Computed values

With r²SCAN with a full core hole, we obtain for an O atom (neighbours Ga at 1.90 Å (which has 5 O), In at 2.01 Å (4 O), In at 2.03 Å (5 O); 2.67 Å from the defect) at an O vacancy (charge 0; the missing O was bonded to 4 In; nearest metals In at 1.9 Å, In at 2.3 Å, In at 2.6 Å, In at 2.6 Å and In at 2.8 Å) in In-Ga-Zn oxide (amorphous, 3:1:1 metal atomic ratio) (remark: such values missed their lab check; a learned potential made the glass; it may ionize in a larger cell) an O K-edge onset energy relative to that of the same atom in the defect-free cell of -0.36 eV and an O K-edge XAS spectral centroid relative to that of the same atom in the absence of the defect of -0.02 eV.

Calculations on an O atom (of a hydroxyl; neighbours Zn at 1.98 Å (which has 4 O), In at 2.17 Å (5 O), In at 2.58 Å (5 O); H at 0.982 Å; 0.98 Å from the defect) at interstitial H (charge +1; as a hydroxyl; nearest metals Zn at 2.5 Å, In at 2.6 Å, In at 2.9 Å, In at 3.1 Å and Ga at 3.2 Å) in In-Ga-Zn oxide (amorphous, 4:2:3 metal atomic ratio) with r²SCAN with a full core hole (remark: such values missed their lab check; a learned potential made the glass) yield an O K-edge onset energy relative to that of the same atom in the defect-free cell of 1.96 eV and an O K-edge XAS spectral centroid relative to that of the same atom in the absence of the defect of 0.45 eV.

Calculations on an O atom (neighbours Zn at 1.99 Å (which has 3 O), Ga at 1.99 Å (5 O), Ga at 2.05 Å (5 O), In at 2.20 Å (6 O); 2.74 Å from the defect) at an O vacancy (charge 0; the missing O was bonded to 1 Ga and 2 Zn; nearest metals Ga at 1.5 Å, Zn at 1.7 Å, Zn at 1.9 Å, Ga at 2.7 Å and Ga at 2.7 Å) in InGaZnO₄ (amorphous, quench rate = 270 K/ps) with r²SCAN with a full core hole (remark: such values missed their lab check; a learned potential made the glass; includes a lasting rearrangement of the glass) yield an O K-edge onset energy relative to that of the same atom in the defect-free cell of 0.20 eV and an O K-edge XAS spectral centroid relative to that of the same atom in the absence of the defect of -0.40 eV.

With r²SCAN with a full core hole, we obtain for an O atom (neighbours Zn at 1.87 Å (which has 3 O), Zn at 2.02 Å (4 O), Zn at 2.08 Å (4 O), In at 2.26 Å (5 O); 1.49 Å from the defect) at an O vacancy (charge +2; the missing O was bonded to 1 In and 3 Zn; nearest metals Zn at 2.1 Å, Zn at 2.1 Å, In at 2.5 Å, Zn at 2.8 Å and In at 3.3 Å) in amorphous In-Zn oxide (In:Zn = 1:3) (remark: such values missed their lab check; a learned potential made the glass) an O K-edge onset energy relative to that of the same atom in the defect-free cell of 0.38 eV and an O K-edge XAS spectral centroid relative to that of the same atom in the absence of the defect of 0.20 eV.

With LAK with a full core hole on r²SCAN geometries, we obtain for an O atom (neighbours Ga at 1.85 Å (which has 5 O), Ga at 1.90 Å (3 O), Zn at 1.97 Å (5 O); 3.24 Å from the defect) at an O vacancy (charge 0; the missing O was bonded to 3 Ga; nearest metals Ga at 1.5 Å, Ga at 1.7 Å, Ga at 2.9 Å, Ga at 3.0 Å and Zn at 3.5 Å) in amorphous gallium zinc oxide with an atomic Ga:Zn ratio of 5:1 (remark: such values missed their lab check; a learned potential made the glass) an O K-edge onset energy relative to that of the same atom in the defect-free cell of -0.34 eV and an O K-edge XAS spectral centroid relative to that of the same atom in the absence of the defect of 0.14 eV.

Calculations on an O atom (neighbours Ga at 1.82 Å (which has 4 O), Ga at 1.88 Å (4 O), Ga at 2.04 Å (4 O); 2.3 Å from the defect) at an O vacancy (charge 0; the missing O was bonded to 3 Ga; nearest metals Ga at 1.5 Å, Ga at 1.6 Å, Ga at 2.2 Å, Ga at 3.5 Å and Ga at 3.9 Å) in amorphous indium gallium oxide with an atomic In:Ga ratio of 1:5 with LAK with a full core hole on r²SCAN geometries (remark: such values missed their lab check; a learned potential made the glass) yield an O K-edge onset energy relative to that of the same atom in the defect-free cell of -0.31 eV and an O K-edge XAS spectral centroid relative to that of the same atom in the absence of the defect of -0.35 eV.

Calculations on an O atom (neighbours Ga at 1.83 Å (which has 4 O), Ga at 1.95 Å (5 O), Zn at 2.14 Å (4 O), Zn at 2.37 Å (5 O); 2.97 Å from the defect) at an O vacancy (charge +2; the missing O was bonded to 2 Ga and 1 Zn; nearest metals Zn at 2.8 Å, Ga at 2.9 Å, Ga at 3.0 Å, Zn at 3.0 Å and Ga at 3.3 Å) in amorphous gallium zinc oxide with an atomic Ga:Zn ratio of 1:2 with r²SCAN with a full core hole (remark: such values missed their lab check; a learned potential made the glass; includes a lasting rearrangement of the glass) yield an O K-edge onset energy relative to that of the same atom in the defect-free cell of 0.28 eV and an O K-edge XAS spectral centroid relative to that of the same atom in the absence of the defect of -0.16 eV.

With r²SCAN with a full core hole, we obtain for an O atom (neighbours Ga at 1.88 Å (which has 3 O), In at 2.05 Å (5 O), In at 2.18 Å (6 O); 2.96 Å from the defect) at an O vacancy (charge 0; the missing O was bonded to 1 In, 1 Ga and 1 Zn; nearest metals Ga at 1.4 Å, Zn at 1.6 Å, In at 2.1 Å, Zn at 3.3 Å and Zn at 3.4 Å) in In-Ga-Zn oxide (amorphous, 5:1:3 metal atomic ratio) (remark: such values missed their lab check; a learned potential made the glass) an O K-edge onset energy relative to that of the same atom in the defect-free cell of -0.46 eV and an O K-edge XAS spectral centroid relative to that of the same atom in the absence of the defect of 0.11 eV.

Calculations on an O atom (neighbours Ga at 1.87 Å (which has 4 O), Ga at 1.93 Å (4 O), In at 2.13 Å (6 O); 1.46 Å from the defect) at an O vacancy (charge +2; the missing O was bonded to 1 In and 2 Ga; nearest metals Ga at 1.7 Å, In at 2.4 Å, Ga at 2.9 Å, Ga at 3.0 Å and In at 3.4 Å) in In-Ga-Zn oxide (amorphous, 3:2:1 metal atomic ratio) with r²SCAN with half a core hole (remark: such values missed their lab check; a learned potential made the glass; includes a lasting rearrangement of the glass) yield an O K-edge onset energy relative to that of the same atom in the defect-free cell of -0.15 eV and an O K-edge XAS spectral centroid relative to that of the same atom in the absence of the defect of -0.40 eV.

With r²SCAN with half a core hole, we obtain for an O atom (neighbours Ga at 1.81 Å (which has 4 O), Ga at 1.84 Å (4 O), Zn at 2.11 Å (4 O); 3.52 Å from the defect) at an O vacancy (charge +2; the missing O was bonded to 2 Ga and 1 Zn; nearest metals Zn at 2.5 Å, Ga at 2.9 Å, Ga at 2.9 Å, Zn at 2.9 Å and Ga at 3.1 Å) in amorphous gallium zinc oxide with an atomic Ga:Zn ratio of 1:1 (remark: such values missed their lab check; a learned potential made the glass; includes a lasting rearrangement of the glass) an O K-edge onset energy relative to that of the same atom in the defect-free cell of -0.81 eV and an O K-edge XAS spectral centroid relative to that of the same atom in the absence of the defect of -0.44 eV.

With r²SCAN with a full core hole, we obtain for an O atom (of a hydroxyl; neighbours Zn at 2.03 Å (which has 5 O), Zn at 2.20 Å (4 O), In at 2.28 Å (5 O); H at 0.968 Å; 0.97 Å from the defect) at interstitial H (charge +1; as a hydroxyl; nearest metals Zn at 2.5 Å, Zn at 2.6 Å, In at 2.8 Å, In at 2.8 Å and In at 3.2 Å) in In-Ga-Zn oxide (amorphous, 2:1:2 metal atomic ratio) (remark: such values missed their lab check; a learned potential made the glass; includes a lasting rearrangement of the glass) an O K-edge onset energy relative to that of the same atom in the defect-free cell of 1.08 eV and an O K-edge XAS spectral centroid relative to that of the same atom in the absence of the defect of 0.62 eV.

With r²SCAN with a full core hole, we obtain for an O atom (neighbours In at 2.07 Å (which has 5 O), In at 2.10 Å (5 O), In at 2.13 Å (5 O); 2.63 Å from the defect) at an O vacancy (charge 0; the missing O was bonded to 3 In and 1 Zn; nearest metals In at 1.6 Å, In at 2.1 Å, In at 2.4 Å, Zn at 2.7 Å and In at 3.7 Å) in amorphous indium zinc oxide with an atomic In:Zn ratio of 2:1 (remark: such values missed their lab check; a learned potential made the glass; it may ionize in a larger cell) an O K-edge onset energy relative to that of the same atom in the defect-free cell of 0.01 eV and an O K-edge XAS spectral centroid relative to that of the same atom in the absence of the defect of 0.12 eV.

With LAK with a full core hole on r²SCAN geometries, we obtain for an O atom (neighbours Zn at 1.95 Å (which has 4 O), Zn at 2.14 Å (4 O), In at 2.16 Å (5 O), In at 2.25 Å (5 O); 2.63 Å from the defect) at an O vacancy (charge 0; the missing O was bonded to 1 In and 3 Zn; nearest metals In at 1.7 Å, Zn at 2.0 Å, Zn at 2.3 Å, Zn at 2.5 Å and Zn at 3.4 Å) in In-Ga-Zn oxide (amorphous, 3:1:2 metal atomic ratio) (remark: such values missed their lab check; a learned potential made the glass; it may ionize in a larger cell) an O K-edge onset energy relative to that of the same atom in the defect-free cell of 0.01 eV and an O K-edge XAS spectral centroid relative to that of the same atom in the absence of the defect of 0.11 eV.

Calculations on an O atom (neighbours Ga at 1.83 Å (which has 5 O), Ga at 1.93 Å (6 O), Zn at 2.10 Å (4 O), Ga at 2.12 Å (5 O); 3.88 Å from the defect) at an O vacancy (charge +2; the missing O was bonded to 1 In, 1 Ga and 1 Zn; nearest metals Zn at 2.2 Å, In at 2.4 Å, Ga at 2.7 Å, Ga at 3.2 Å and Ga at 3.8 Å) in In-Ga-Zn oxide (amorphous, 1:4:1 metal atomic ratio) with LAK with a full core hole on r²SCAN geometries (remark: such values missed their lab check; a learned potential made the glass) yield an O K-edge onset energy relative to that of the same atom in the defect-free cell of 0.21 eV and an O K-edge XAS spectral centroid relative to that of the same atom in the absence of the defect of 0.16 eV.